- Ta₂Nb₅Pd [I4/mmm, no. 139], neutral tantalum antisite on the palladium site, 32-atom simulation cell, with respect to the elemental phases: DFT (PBEsol) formation enthalpy 0.6 eV
- HfMnIr₂ [Fm3̄m, no. 225], neutral vacant hafnium site, 32-atom simulation cell, with respect to the elemental phases: r2SCAN meta-GGA formation enthalpy 5.1 eV
- Sc₆IrO₁₂ [R3̄, no. 148], neutral iridium interstitial, 38-atom simulation cell, with respect to the elemental phases: DFT-LDA (remark: doubtful: it includes the strain energy of another functional's geometry) formation enthalpy 1.2 eV
- Ga₆AlAs₇ [R3, no. 146], neutral vacant gallium site (site 1 of 2), 42-atom simulation cell, with respect to the elemental phases: r2SCAN meta-GGA (remark: doubtful) formation enthalpy 3.7 eV
- MgScAu₂ [Fm3̄m, no. 225], neutral vacant magnesium site, 64-atom simulation cell, with respect to the elemental phases: PET-OMat-S (machine-learned potential) formation enthalpy 2.0 eV
- Ni4AgIn [F-43m], neutral Ag-on-In antisite, 24-atom cell, from the pure elements: SOGGA (remark: doubtful: it includes the strain energy of another functional's geometry) formation enthalpy 1.0 eV
- Sc₂BiO [P4/nmm, no. 129], neutral oxygen interstitial, 32-atom simulation cell, with respect to the elemental phases: HSE06 hybrid DFT (remark: doubtful: it includes the strain energy of another functional's geometry) formation enthalpy -3.7 eV
- In₂Ga₂PAs₃ [Pm, no. 6], neutral arsenic antisite on the indium site (site 2 of 4), 32-atom simulation cell, with respect to the elemental phases: r2SCAN+rVV10 formation enthalpy 2.0 eV
- palladium silicide [P4/nmm, no. 129], neutral vacant palladium site (9-fold site), 24-atom cell, Si-rich growth conditions: r2SCAN meta-GGA formation enthalpy 1.0 eV
- MnPt8 [I4/mmm], neutral Pt vacancy (next to 1 Mn and 11 Pt), 27-atom cell, Pt-rich: MACE-MPA-0 (machine-learned potential) formation enthalpy 1.3 eV
- VHf₂TaC₄ [R3̄m, no. 166], neutral vacant vanadium site, 32-atom simulation cell, with respect to the elemental phases: DFT (PBEsol) formation enthalpy 6.8 eV
- Ge₄Si₃ [Cm, no. 8], neutral vacant silicon site (site 4 of 6), 42-atom cell, Ge-rich growth conditions: r2SCAN-L (remark: doubtful: it includes the strain energy of another functional's geometry) formation enthalpy 2.9 eV
- SrAuZn11 [P-1], neutral Zn vacancy (next to 1 Au, 1 Sr and 12 Zn), 26-atom cell, from the pure elements: SG4 (remark: doubtful: it includes the strain energy of another functional's geometry) formation enthalpy 1.1 eV
- Ba₂Ir₂SnSi [P4mm, no. 99], neutral vacant silicon site, 24-atom simulation cell, with respect to the elemental phases: DFT (PBEsol) formation enthalpy 3.7 eV
- Ga₆AlAs₄Sb₃ [P1, no. 1], neutral arsenic antisite on the antimony site (site 3 of 3), 28-atom simulation cell, with respect to the elemental phases: SevenNet-l3i5+D3(BJ) (machine-learned potential) formation enthalpy -0.5 eV
- Hf₂ZrTiSe₈ [P3m1, no. 156], neutral vacant selenium site (site 6 of 8), 36-atom simulation cell, with respect to the elemental phases: optB88-vdW (remark: doubtful: it includes the strain energy of another functional's geometry) formation enthalpy 3.8 eV
- MnFe₂PtNi₂ [P4mm, no. 99], neutral vacant iron site (next to 4 Fe, 4 Ni and 4 Pt), 54-atom simulation cell, with respect to the elemental phases: vdW-DF2 (remark: not the ground state; doubtful: it includes the strain energy of another functional's geometry) formation enthalpy 0.6 eV
- Na2LiRhH6 [Fm-3m], neutral Na vacancy, 40-atom cell, from the pure elements: rSCAN (remark: doubtful: it includes the strain energy of another functional's geometry) formation enthalpy 4.1 eV
- GaAl6P6As [R3m], neutral Ga-on-Al antisite (site 5 of 6), 42-atom cell, from the pure elements: DFT-LDA (remark: doubtful: it includes the strain energy of another functional's geometry) formation enthalpy 0.4 eV
- Cs₂TaF₂Br₄ [C2/m, no. 12], neutral vacant fluorine site, 36-atom simulation cell, with respect to the elemental phases: r2SCAN meta-GGA formation enthalpy 6.1 eV
- IrAl₅ [I4/mcm, no. 140], neutral iridium interstitial, 48-atom cell, Al-rich growth conditions: rev-vdW-DF2 (remark: doubtful: it includes the strain energy of another functional's geometry) formation enthalpy 1.7 eV
- SrCa₂YSe₄ [P2/m, no. 10], neutral vacant calcium site (site 2 of 2), 32-atom simulation cell, with respect to the elemental phases: DFT (PBEsol) formation enthalpy 2.3 eV
- MoSeTe [P63mc], neutral Mo vacancy, 24-atom cell, from the pure elements: rSCAN (remark: doubtful: it includes the strain energy of another functional's geometry) formation enthalpy 4.0 eV
- In₃Ga₄AlSb₈ [Pm, no. 6], neutral indium interstitial, 32-atom simulation cell, with respect to the elemental phases: r2SCAN meta-GGA formation enthalpy 2.5 eV
- RuNiCu₂Al₄ [Amm2, no. 38], neutral vacant ruthenium site, 32-atom simulation cell, with respect to the elemental phases: HSE06 hybrid DFT (remark: doubtful: it includes the strain energy of another functional's geometry) formation enthalpy 2.0 eV
- PtNi₃Si₂ [P4mm, no. 99], neutral vacant nickel site (13-fold site), 24-atom simulation cell, with respect to the elemental phases: HSE06 hybrid DFT (remark: doubtful: it includes the strain energy of another functional's geometry) formation enthalpy 1.5 eV
- Sr₂Pt₄CuAl₃ [P4̄m2, no. 115], neutral aluminum antisite on the platinum site (site 2 of 3), 30-atom simulation cell, with respect to the elemental phases: DFT (PBEsol) formation enthalpy 1.6 eV
- In2GaN3 [C2221], neutral Ga interstitial, 24-atom cell, from the pure elements: MACE-MPA-0 (machine-learned potential) formation enthalpy 4.5 eV
- CsRbAg₂HfSe₄ [P2, no. 3], neutral vacant silver site (site 1 of 2), 36-atom simulation cell, with respect to the elemental phases: r2SCAN+D3(BJ) formation enthalpy 1.3 eV
- Cd₇ZnS₇Te [R3m, no. 160], neutral vacant sulfur site (site 6 of 7), 48-atom simulation cell, with respect to the elemental phases: r2SCAN meta-GGA formation enthalpy 3.1 eV
- Ga₈TeSe₅S₂ [Pm, no. 6], neutral vacant sulfur site (site 2 of 2), 32-atom simulation cell, with respect to the elemental phases: r2SCAN+D3(BJ) formation enthalpy 3.6 eV
- LiTlCl4 [C2/m], neutral Li interstitial, 36-atom cell, from the pure elements: r2SCAN+D3(BJ) formation enthalpy -2.6 eV